Simulation summary

O-vacancy defect in a-In-Ga-Zn-O of metal composition In:Ga:Zn = 5:1:6 (atomic), structure 5, 162 atoms per cell by hybrid DFT (HSE06) (remark: a learned potential made the glass; not checked against measurements; the RPA puts such levels lower in energy) -> transition level below conduction band (+2/0, between each charge's most stable site) -0.34 eV
interstitial O in amorphous Ga2O3, at a site where it rests at charge 0 as a peroxide ion, with O bonded to Ga at 1.89 Å, Ga at 2.02 Å, and O bonded to Ga at 1.88 Å, Ga at 2.05 Å by hybrid DFT (HSE06) (remark: a learned potential made the glass; not checked against measurements, and a related check on crystals missed; a single hole may be bound too weakly; one site in one model) -> transition level below conduction band (0/-1) 1.16 eV, transition level below conduction band (-1/-2) 2.27 eV, transition level above valence band (0/-1) 2.27 eV, transition level above valence band (-1/-2) 1.16 eV
O interstitial in amorphous InGaZnO4, at a site where it rests at charge 0 as a peroxide ion, with O bonded to Zn at 1.97 Å, Zn at 2.02 Å, In at 2.52 Å, and O bonded to Ga at 1.92 Å, In at 2.23 Å by DFT (r2SCAN) (remark: a learned potential made the glass; not checked against measurements, and a related check on crystals missed; the RPA puts such levels lower in energy; one site in one model) -> transition level below conduction band (0/-2) 0.68 eV
N-doped amorphous In-Ga-O (one N_O, In:Ga = 2:1), at an O position whose bonds measured 1.85 and 1.87 Å to Ga and 2.30 Å to In before the defect was introduced by DD-PBE0 (remark: a learned potential made the glass; not checked against measurements, and a related check on crystals missed; one site in one model; may include the glass's own relaxation) -> transition level below conduction band (+1/-1) 0.82 eV, transition level above valence band (+1/-1) 2.34 eV
O_i defect in amorphous In-Zn oxide, cation ratio In:Zn = 2:1, site mean by hybrid DFT (HSE06) (remark: a learned potential made the glass; not checked against measurements, and a related check on crystals missed; the RPA puts such levels lower in energy) -> transition level below conduction band (0/-2) 0.55 eV
F occupying the oxygen site in amorphous 4:2:3 In-Ga-Zn oxide, at the oxygen site bound to gallium at 1.89 and 1.92 Å and to indium at 2.29 and 2.30 Å prior to defect formation by HISS (remark: a learned potential made the glass; not checked against measurements; one site in one model) -> transition level below conduction band (+1/-1) -0.83 eV
O at an interstitial site in amorphous In-Ga-Zn oxide (In:Ga:Zn = 1:2:1 at. ratio), at a site where it rests at charge 0 as a peroxide ion, with O bonded to Ga at 1.91 Å, Zn at 1.94 Å, and O bonded to Ga at 1.87 Å by HSE06 (relaxed in HSE06) (remark: a learned potential made the glass; not checked against measurements, and a related check on crystals missed; one site in one model) -> transition level below conduction band (0/-1) 1.00 eV, transition level below conduction band (-1/-2) 1.32 eV, transition level above valence band (0/-2) 1.66 eV, transition level above valence band (0/-1) 1.82 eV, transition level above valence band (-1/-2) 1.50 eV
interstitial O in amorphous In-Zn oxide (In:Zn = 1:3), at a site where it rests at charge 0 as a peroxide ion, with O bonded to Zn at 1.99 Å, In at 2.20 Å, In at 2.52 Å, and O bonded to Zn at 1.95 Å, In at 2.14 Å by DD-PBE0 (remark: a learned potential made the glass; not checked against measurements, and a related check on crystals missed; a single hole may be bound too weakly; one site in one model) -> transition level below conduction band (0/-1) 0.46 eV, transition level below conduction band (-1/-2) 0.98 eV, transition level above valence band (0/-1) 2.39 eV, transition level above valence band (-1/-2) 1.87 eV
self-trapped holes (peroxide, charge state +2) in amorphous Ga-Zn-O (Ga:Zn = 1:5), average taken over sites lying at the VB edge E_V by DFT (r2SCAN) (remark: a learned potential made the glass; not checked against measurements, and a related check on crystals missed) -> transition level below conduction band (+2/0) 1.66 eV, transition level above valence band (+2/0) -0.32 eV
Cd on B's site in free-standing monolayer h-BN by rev-vdW-DF2 (remark: the conduction band edge is a weakly bound state; such values missed their lab check) -> transition level below conduction band (+1/0) 4.71 eV, transition level below conduction band (0/-1) 2.69 eV
interstitial O in amorphous In-Ga-Zn oxide (In:Ga:Zn = 5:1:3), at a site where it rests at charge 0 as a peroxide ion, with O bonded to Zn at 1.97 Å, In at 2.35 Å, and O bonded to In at 2.11 Å, In at 2.16 Å by DFT (r2SCAN) (remark: a learned potential made the glass; not checked against measurements, and a related check on crystals missed; the RPA puts such levels lower in energy; one site in one model) -> transition level below conduction band (0/-2) 0.51 eV
interstitial O2 molecule in a-InGaZnO of composition In:Ga:Zn = 2:1:1, at a site beside a void where it rests at charge 0 as a triplet O2 molecule, with O bonded to In at 2.61 Å, and O bonded to Zn at 2.30 Å by DFT (r2SCAN) (remark: a learned potential made the glass; not checked against measurements, and a related check on crystals missed; one site in one model; includes a lasting rearrangement of the glass) -> transition level below conduction band (0/-2) 0.64 eV, transition level below conduction band (0/-1) 0.75 eV, transition level below conduction band (-1/-2) 0.54 eV